## Ga7P3As4 [R3m]
BLYP results
remark: doubtful: it includes the strain energy of another functional's geometry
formation energy: -0.4 eV per atom